DFT results

r2SCAN-D4/SMD//B3LYP-D4 with no outer waters run on conversion of aqueous [Pd(H2O)4]²⁺ to [Pd(C2H4NO2)(H2O)2]⁺ with uptake of one C2H4NO2⁻ and loss of 2 H2O, ligand, in any protonation state: glycinate (remark: the same calculation in ωB97M-V/SMD missed its lab check; the method's mean absolute error on like measurements is 8.8 log units; a structure keeps a stray imaginary mode) finished: common logarithm of the equilibrium binding constant at 25 °C = 30.4
ωB97M-V/SMD//B3LYP-D4 with 12 explicit outer waters run on substitution of C2H3N3 for H2O in aqueous [Co(H2O)6]²⁺ to form [Co(C2H3N3)(H2O)5]²⁺, ligand, in any protonation state: 1,2,3-triazole (remark: this method missed its lab check; the method's mean absolute error on like measurements is 1.8 log units) finished: common logarithm of the equilibrium binding constant at 25 °C = 1.8, standard reaction Gibbs energy at 25 °C = -10.4 kJ/mol
PBE0-D3(BJ)/SMD//B3LYP-D4 with 12 explicit outer waters run on substitution of CHO2⁻ for H2O in aqueous [Fe(H2O)6]³⁺ to form [Fe(CHO2)(H2O)5]²⁺, ligand, in any protonation state: formate (remark: the same calculation in ωB97M-V/SMD missed its lab check; the method's mean absolute error on like measurements is 2.2 log units) finished: common logarithm of the equilibrium binding constant at 25 °C = 5.3
ωB97M-V/C-PCM//B3LYP-D4 with no outer waters run on conversion of aqueous [Cu(H2O)6]²⁺ to [Cu(C2H4N4)(OH)(H2O)3]⁺ with uptake of one C2H3N4⁻ and loss of 2 H2O, ligand, in any protonation state: 3-amino-1,2,4-triazole (remark: the same calculation in ωB97M-V/SMD missed its lab check) finished: common logarithm of the equilibrium binding constant at 25 °C = 19.3
ωB97M-V/SMD//B3LYP-D4 with 12 explicit outer waters plus a DLPNO-CCSD(T) correction found without them run on stepwise complex formation equilibrium [IrCl3(H2O)3] + Cl⁻ ⇌ [IrCl4(H2O)2]⁻ + H2O in aqueous medium (remark: the same calculation in ωB97M-V/SMD missed its lab check; the method's mean absolute error on like measurements is 2.3 log units) finished: common logarithm of the equilibrium binding constant at 25 °C = 1.2
PBE0-D3(BJ)/SMD//B3LYP-D4 with 12 explicit outer waters run on complex formation in water (C2H3O2⁻ + [Y(H2O)8]³⁺ ⇌ [Y(C2H3O2)(H2O)6]²⁺ + 2 H2O), ligand, in any protonation state: acetate (remark: the same calculation in ωB97M-V/SMD missed its lab check; the method's mean absolute error on like measurements is 2.2 log units) finished: common logarithm of the equilibrium binding constant at 25 °C = 6.3
ωB97M-V/C-PCM//B3LYP-D4 with no outer waters run on [Co(H2O)6]²⁺ + C3H3N2⁻ = [Co(C3H4N2)(OH)(H2O)4]⁺ + H2O (aqueous), ligand, in any protonation state: imidazole (remark: the same calculation in ωB97M-V/SMD missed its lab check) finished: common logarithm of the equilibrium binding constant at 25 °C = 14.1
r2SCAN-D4/SMD//B3LYP-D4 with 12 explicit outer waters run on the aqueous equilibrium [Co(H2O)6]²⁺ + C3H6NO3⁻ ⇌ [Co(C3H6NO3)(H2O)4]⁺ + 2 H2O, ligand, in any protonation state: L-serinate (remark: the same calculation in ωB97M-V/SMD missed its lab check; the method's mean absolute error on like measurements is 1.9 log units) finished: common logarithm of the equilibrium binding constant at 25 °C = 10.2